Computed values

Q: What does r2SCAN+rVV10 give for non-crystalline In2O3–ZnO–GeO2–SnO2 (21.2 mol% In2O3, 30.3 mol% ZnO, 25.5 mol% GeO2, 23 mol% SnO2) (remark: a learned potential made the glass; this method failed its lab check; its conductivities tend to be low)?
A: The AF thermal conductivity at 600 K is 0.819 W m⁻¹ K⁻¹.

Q: What does r2SCAN+rVV10 give for amorphous Al85La15 oxide (remark: a learned potential made the glass; this method failed its lab check; its conductivities tend to be low)?
A: The AF thermal conductivity at 600 K is 1.42 W m⁻¹ K⁻¹.

Q: What does r2SCAN+rVV10 give for amorphous Al73Si27 oxide (remark: a learned potential made the glass; this method failed its lab check; its conductivities tend to be low)?
A: The AF thermal conductivity at 600 K is 1.52 W m⁻¹ K⁻¹.

Task: estimate the r2SCAN+rVV10 result for amorphous Al55Y40Zr5 oxide (remark: a learned potential made the glass; this method failed its lab check; its conductivities tend to be low).
Answer: AF thermal conductivity at 100 K 0.464 W m⁻¹ K⁻¹, AF thermal conductivity at 150 K 0.673 W m⁻¹ K⁻¹, AF thermal conductivity at 200 K 0.825 W m⁻¹ K⁻¹, AF thermal conductivity at 250 K 0.934 W m⁻¹ K⁻¹, AF thermal conductivity at 400 K 1.11 W m⁻¹ K⁻¹ and AF thermal conductivity at 500 K 1.17 W m⁻¹ K⁻¹

Task: estimate the r2SCAN+rVV10 result for amorphous Zr33Si31Ti19Hf17 oxide (remark: a learned potential made the glass; this method failed its lab check; its conductivities tend to be low).
Answer: AF thermal conductivity at 600 K 0.989 W m⁻¹ K⁻¹

Q: What does r2SCAN+rVV10 give for non-crystalline As13Sb31Se56 (at.%) (remark: a learned potential made the glass; this method failed its lab check; its conductivities tend to be low)?
A: The AF thermal conductivity at 600 K is 0.165 W m⁻¹ K⁻¹.

Task: estimate the r2SCAN+rVV10 result for non-crystalline Al2O3-La2O3 (molar ratio 68:32) (remark: a learned potential made the glass; this method failed its lab check; its conductivities tend to be low).
Answer: AF thermal conductivity at 600 K 1.06 W m⁻¹ K⁻¹

Task: estimate the r2SCAN+rVV10 result for non-crystalline 48SiO2·52PbO (remark: a learned potential made the glass; this method failed its lab check; its conductivities tend to be low).
Answer: AF thermal conductivity at 100 K 0.236 W m⁻¹ K⁻¹, AF thermal conductivity at 150 K 0.300 W m⁻¹ K⁻¹, AF thermal conductivity at 200 K 0.344 W m⁻¹ K⁻¹, AF thermal conductivity at 250 K 0.376 W m⁻¹ K⁻¹, AF thermal conductivity at 400 K 0.431 W m⁻¹ K⁻¹ and AF thermal conductivity at 500 K 0.451 W m⁻¹ K⁻¹

Q: What does r2SCAN+rVV10 give for non-crystalline Ge34Te53Se13 (at.%) (remark: a learned potential made the glass; this method failed its lab check; its conductivities tend to be low)?
A: The AF thermal conductivity at 600 K is 0.141 W m⁻¹ K⁻¹.

Task: estimate the r2SCAN+rVV10 result for non-crystalline 13La2O3·24B2O3·10SiO2·53MgO (remark: a learned potential made the glass; this method failed its lab check; its conductivities tend to be low).
Answer: AF thermal conductivity at 100 K 0.400 W m⁻¹ K⁻¹, AF thermal conductivity at 150 K 0.547 W m⁻¹ K⁻¹, AF thermal conductivity at 200 K 0.640 W m⁻¹ K⁻¹, AF thermal conductivity at 250 K 0.702 W m⁻¹ K⁻¹, AF thermal conductivity at 400 K 0.797 W m⁻¹ K⁻¹ and AF thermal conductivity at 500 K 0.828 W m⁻¹ K⁻¹

Task: estimate the r2SCAN+rVV10 result for non-crystalline HfO2–Al2O3–ZrO2 (78.5 mol% HfO2, 10.5 mol% Al2O3, 11 mol% ZrO2) (remark: a learned potential made the glass; this method failed its lab check; its conductivities tend to be low).
Answer: AF thermal conductivity at 100 K 0.391 W m⁻¹ K⁻¹, AF thermal conductivity at 150 K 0.554 W m⁻¹ K⁻¹, AF thermal conductivity at 200 K 0.681 W m⁻¹ K⁻¹, AF thermal conductivity at 250 K 0.775 W m⁻¹ K⁻¹, AF thermal conductivity at 400 K 0.932 W m⁻¹ K⁻¹ and AF thermal conductivity at 500 K 0.982 W m⁻¹ K⁻¹

Task: estimate the r2SCAN+rVV10 result for non-crystalline Te50As40Ge10 (remark: a learned potential made the glass; this method failed its lab check; its conductivities tend to be low).
Answer: AF thermal conductivity at 100 K 0.123 W m⁻¹ K⁻¹, AF thermal conductivity at 150 K 0.128 W m⁻¹ K⁻¹, AF thermal conductivity at 200 K 0.130 W m⁻¹ K⁻¹, AF thermal conductivity at 250 K 0.131 W m⁻¹ K⁻¹, AF thermal conductivity at 400 K 0.132 W m⁻¹ K⁻¹ and AF thermal conductivity at 500 K 0.132 W m⁻¹ K⁻¹